Simulation summary

1. dried amorphous SiO2, with strained, exposed Si and 1.4 free OH per nm², F atom (bonded to Si of the surface; F-surface Si 1.57 Å) of reacted NF3 (split into FNO (with O from the slab, with no bond to the surface) and 2 × F (on Si)), coverage 0.69 per nm²: HSE06 ΔSCF on r2SCAN+rVV10 geometries (remark: not checked against measurements; one small patch, and a learned potential made the glass; the surface is metastable, as it has a lower form; other products may be lower) ΔBE(F 1s) vs. F bonded to N in NF3(g) -2.49 eV
2. amorphous phase of InGaZnO4 (270 K/ps quench), O atom (bonded to 3 In and 1 Zn at 2.07 to 2.24 Å), quenched structure 6, no defects: LAK on r2SCAN geometries (remark: such values missed their lab check; a learned potential made the glass) C_Q(¹⁷O) -3.03 MHz
3. clean Ru(0001) surface, surface Ru atom (bonded to 9 Ru, and to N of the adsorbate; 0.1 Å above the adsorbate-free surface's top heavy atom) beside intact adsorbed NEt3, 0.99 nm⁻² coverage: RPBE ΔSCF on r2SCAN+rVV10 geometries (remark: its lab check passed, but had no case like this) EB(Ru 3d5/2) (EF = 0, calibrated to one experimental line) 279.75 eV, binding energy offset of the ruthenium 3d5/2 photoemission peak from the substrate's own peak -0.24 eV